DFT results

According to SCAN, In4SbP3 (P-43m) has an alloy formation enthalpy from the F-43m parent compounds InP and InSb of 48.41 meV atom⁻¹.